* BiBaSe3 (P-1): r²SCAN lattice parameter a 5.846 Å, lattice parameter b 8.150 Å, lattice parameter c 8.352 Å